Simulation summary

tetragonal La2Ni4GeP3 (P4mm, No. 99), neutral lanthanum-site vacancy (VLa) (next to 4 Ge, 4 La, 8 Ni and 6 P), supercell of 30 atoms by DFT (r2SCAN) → mean outward shift of the defect site's first shell of neighbours -0.030 Å, largest shift of a host atom 0.099 Å
NiAg2Al3 (P-6m2), neutral Ni vacancy, 24-atom cell by DFT (r2SCAN) → mean outward shift of the defect site's first shell of neighbours -0.084 Å, largest shift of a host atom 0.087 Å
tetragonal BaCuPS4 (I-4, No. 82), neutral copper-site vacancy (VCu), supercell of 28 atoms by DFT (r2SCAN) → mean outward shift of the defect site's first shell of neighbours -0.046 Å, largest shift of a host atom 1.227 Å
SnSi6CGe6 (P1), neutral Ge vacancy (site 2 of 6), 28-atom cell by DFT (r2SCAN) → mean outward shift of the defect site's first shell of neighbours -0.094 Å, largest shift of a host atom 0.580 Å
RhCu2Al3 (P-3m1), neutral Al vacancy (8-fold site), 36-atom cell by DFT (r2SCAN) → mean outward shift of the defect site's first shell of neighbours -0.078 Å, largest shift of a host atom 0.128 Å
MnCo2Ge (P4/mmm), neutral Mn vacancy, 32-atom cell by DFT (r2SCAN) → mean outward shift of the defect site's first shell of neighbours -0.028 Å, largest shift of a host atom 0.049 Å
rhombohedral Ca3TaNb3N8 (R-3m, No. 166), neutral calcium-site vacancy (VCa), supercell of 30 atoms by DFT (r2SCAN) → mean outward shift of the defect site's first shell of neighbours 0.077 Å, largest shift of a host atom 0.258 Å
YPd4Ga8 (C2/m), neutral Pd vacancy, 26-atom cell by DFT (r2SCAN) → mean outward shift of the defect site's first shell of neighbours -0.095 Å, largest shift of a host atom 0.192 Å
tetragonal Fe5Co2Ni (I4/mmm, No. 139), neutral antisite cobalt on the iron sublattice (CoFe) (next to 8 Fe), supercell of 32 atoms by DFT (PBEsol) → mean outward shift of the defect site's first shell of neighbours -0.001 Å, largest shift of a host atom 0.004 Å
Zr5Pb3Sb (P63/mcm), neutral Zr vacancy (7-fold site), 36-atom cell by DFT (r2SCAN) → mean outward shift of the defect site's first shell of neighbours -0.088 Å, largest shift of a host atom 0.157 Å
HfZrRuRh (F-43m), neutral Hf vacancy, 32-atom cell by DFT (r2SCAN) → mean outward shift of the defect site's first shell of neighbours 0.089 Å, largest shift of a host atom 0.138 Å
monoclinic MgZrTiO5 (Cm, No. 8), neutral antisite titanium on the zirconium sublattice (TiZr) (site 1 of 2), supercell of 48 atoms by DFT (r2SCAN) → mean outward shift of the defect site's first shell of neighbours -0.088 Å, largest shift of a host atom 0.166 Å